First-principles data

With ωB97M-V//ωB97X-D3(BJ), we obtain for the gas-phase abstraction SiH(N(CH3)2)3 + NH2 → SiH(N(CH2)(CH3))(N(CH3)2)2 + NH3 a reaction enthalpy at 298 K of -68.6 kJ/mol, a Gibbs energy of reaction at 100 °C and 1 bar of -72.7 kJ/mol, a Gibbs energy of reaction at 200 °C and 1 bar of -74.0 kJ/mol, a Gibbs energy of reaction at 300 °C and 1 bar of -75.3 kJ/mol and a Gibbs energy of reaction at 400 °C and 1 bar of -76.8 kJ/mol. With HSE06 hybrid DFT, we obtain for a Ga–N defect pair (Ga(Hf)–N(O)) in ordered Hf0.5Zr0.5O2 (space group Pc) (polar orthorhombic phase, Hf and Zr in alternate (001) planes, charge +1, spin 1/2, on the O site with 2 Hf and 1 Zr at a mean 2.11 Å, about C1 symmetry, nucleus: O with 1 N at 1.38 Å, 1 Hf at 2.14 Å and 1 Zr at 2.31 Å, 1.38 Å from the atom with the most spin) a principal ¹⁷O hyperfine value (smallest in size) of 11.0 MHz, a principal ¹⁷O hyperfine value (middle in size) of 14.5 MHz, a principal ¹⁷O hyperfine value (largest in size) of -56.2 MHz and a core-polarization part of the isotropic ¹⁷O hyperfine coupling of 16.6 MHz. With r2SCAN+rVV10, we obtain for the band of the bend of CH bonded to two C and Ru (mixed with the wag of CH2 bonded to two C; the 3rd highest in wavenumber of 7 such; one mode per cell) at the reacting site after the step Ru(chd)(CO)3 → Ru(chd)(CO)2* + CO (chd = 1,3-cyclohexadiene) on hydroxylated α-Al2O3(0001), with 15.3 bridging OH per nm² (1.4 nm² cell) (remark: not checked against measurements; the product may have lower forms) an infrared intensity (per cell, field normal to the surface) of 0.4 km/mol. With transition-state theory on r2SCAN+rVV10, we obtain for a single indium adatom on a bare GaN(10-10) surface (remark: this method missed its lab check on barriers; the search for paths was incomplete; a saddle lies slightly off the traced path; the prefactor is assumed, and may be tenfold off) a rate per path of hopping in the second easiest direction (25 °C) of 0.00056 s⁻¹, a rate per path of hopping in the second easiest direction (100 °C) of 1.2 s⁻¹, a rate per path of hopping in the second easiest direction (250 °C) of 7900 s⁻¹ and a rate per path of hopping in the second easiest direction (400 °C) of 1.1e+06 s⁻¹. With HSE06 on r2SCAN geometries, we obtain for Pb-substituted 3C-SiC (F-43m) at a doping level of 3.0×10²¹ atoms/cm³ (6.25% of Si lattice positions) (periodically repeated neutral dopants, lattice constants fixed at the undoped r2SCAN values, no SOC) (remark: not checked against measurements) a shift of the valence band edge on doping (aligned at the host's cores) of 0.051 eV, a spectral weight kept by the valence band edge of 81 %, a share of the valence band edge on Pb of 6.6 %, a shift of the conduction band edge on doping (aligned at the host's cores) of 0.099 eV, a spectral weight kept by the conduction band edge of 93 % and a share of the conduction band edge on Pb of 6.2 %. With LC-ωPBE, we obtain for a Ga dangling bond with two Sb and one O back-bond near the Al2O3/Ga-terminated GaSb(001) interface (0.2 Å into the GaSb from interface 1, the upper cation-terminated (001) face of GaSb against Al2O3, total charge 0, reaction: Ga• + HF → Ga-F + H) (remark: one path at one site in one model; the released atom ends up bonded, not free; an end point may not be fully relaxed; more than one step, with one saddle converged; not checked against measurements) an energy of the transition state relative to the neutral dangling bond alone and HF in the gas of 0.54 eV. With optB86b-vdW on r2SCAN geometries, we obtain for Sn on N's site in HfN (space group Fm-3m) (remark: not checked against measurements) a solution energy (against bulk Sn and N2) of 10.75 eV. Calculations on Li on Ga's site in GaAl7N8 (space group Cm) (an ordered alloy, in the growth that favours it most, with chemical potentials relative to the elements of -0.56 eV for Li and -0.27 eV for Ga) with r2SCAN with HSE06 band edges + a polaron self-interaction correction (remark: not checked against measurements) yield a formation energy with Fermi level at valence band top (charge -1) of 5.57 eV. Calculations on the fragmentation of surface-bound SiF3N(CH3)2 into N(CH3)2 and SiF3 adsorbates on ZrSi2(021) (Si as the terminating layer, unit cell edges c < a < b) with RPBE//rev-vdW-DF2 (remark: DFT didn't follow the whole path) yield an energy of the transition state relative to the gas-phase reactant of 1.24 eV. With r2SCAN on r2SCAN+rVV10 geometries, we obtain for a surface As atom (bonded to 3 In, and to Hf of the adsorbate; 0.4 Å below the adsorbate-free surface's top heavy atom) beside the adsorbed product of the step HfCl4 → HfCl3* + Cl* on bare InAs(110) (coverage 0.64 per nm²) (remark: the product may have lower forms) a Bader charge of As (ground state) of -1.02 e and a Bader charge of As (with the core hole, counting its charge) of -0.95 e. Calculations on an Er atom occupying a Sc lattice site (Er(Sc)) in ordered Sc0.125Al0.875N (space group Cm) (alloy with ordered site occupancies) with HSE06 hybrid DFT yield a zero phonon line (electron capture at charge +1) of 4.90 eV, a relaxation energy (electron capture at charge +1) of 0.76 eV, a mean phonon energy (electron capture at charge +1) of 72 meV, a lower bound on the Huang Rhys factor (electron capture at charge +1) of 10.6, a classical barrier to nonradiative capture (electron capture at charge +1) of 5.63 eV and an emission peak if radiative (electron capture at charge +1) of 4.14 eV. With r2SCAN meta-GGA, we obtain for silicon and titanium co-doped HfO2, monoclinic P21/c polymorph, 6.25% and 6.25% of cation sites respectively (zero external stress, random alloy modelled by one Hf28Si2Ti2O64 SQS) (remark: a more distorted form of the stress-free monoclinic phase is lower) a mean static permittivity (at fixed strain) of 19.6, a lowest principal static permittivity (at fixed strain) of 15.6, a middle principal static permittivity (at fixed strain) of 20.5 and a highest principal static permittivity (at fixed strain) of 22.6.